{"compound": "Pb3Sn2SSe4", "space_group": "No. 160", "system": "P replacing Se (site 1 of 4), 25% P", "method": "PBEsol", "calculated gap between filled and empty levels [eV]": 0.000}
{"compound": "SiS2", "space_group": "P21/c", "method": "PBE+D3(BJ)", "lattice constant a [Å]": 6.163, "lattice constant b [Å]": 7.710, "lattice constant c [Å]": 5.825, "density [g/cm³]": 2.281, "mean distance to the nearest neighbour [Å]": 2.138, "β of the conventional cell [°]": 104.0, "experimental value": "SiS2 (orthorhombic, Ibam): density 2.04 g/cm³"}
{"compound": "ordered Ge0.5Si0.5O2", "space_group": "No. 14", "system": "(001) face, 9.4 Å film", "method": "SevenNet-0+D3(BJ) (machine-learned potential)", "surface energy [J/m²]": 1.86}
{"compound": "ScAlN2", "space_group": "R3m", "method": "BLYP", "calculated smallest direct gap [eV]": 3.233}